formula	symmetry	method	result
FeF2	Pbcn, #60	r2SCAN+U	distance to the next valence band of its spin 0.00 eV
Cs3TlCo2Br8	P-3m1, #164	r2SCAN+U+rVV10	electron density of states mass 14 m_e; effective density of conduction states at 300 K 1.3e+21 per cm³; distance to the next conduction band of its spin 0.23 eV; hole mass 4.2 m_e; hole density of states mass 5.2 m_e; effective density of valence states at 300 K 2.9e+20 per cm³
Zr3RuIr2	Cmmm, #65	r²SCAN	unscreened plasma energy of free electrons 5.72 eV; least unscreened plasma energy over polarisations 4.64 eV; lowest plasmon 11.93 eV; sunlight absorbed by an opaque piece 41 %; daylight through a 10 nm film 22 %; width of hyperbolic range 0.00 eV
TiFe2Ir	P4/mmm	r²SCAN	plasma frequency 3.76 eV; rms Fermi velocity 4.30 ×10⁵ m/s; resistivity times mean free path 17.0 ×10⁻¹⁶ Ω m²; lowest plasma frequency 3.61 eV; highest plasma frequency 3.84 eV; resistivity times mean free path along best axis 15.7 ×10⁻¹⁶ Ω m²